- La2FeO4 (Fmmm): MACE-MPA-0 (machine-learned potential) (remark: not the ground state; doubtful) volume 14.1 Å³/atom